Ag2InNiF8 in P2/m, #10; HSE; largest atomic spin magnetic moment 1.644 Bohr magnetons
Ti5C2N3 in Immm, -3% biaxial strain in the (001) plane; r²SCAN; calculated band gap E_g 0.0 eV
Mg2Al in C2/c, #15; r²SCAN; atomic volume 20 Å3/atom
ordered AlAs0.75Sb0.25 in P-4m2, #115; r²SCAN+rVV10; strong-absorption edge at α = 10 × 10⁴ cm⁻¹ 2.916 eV; reflectivity at 589 nm 30.29 %; 589 nm refractive index 3.447; extinction coefficient at 589 nm 0.054; 193 nm refractive index 1.200; extinction coefficient at 193 nm 2.594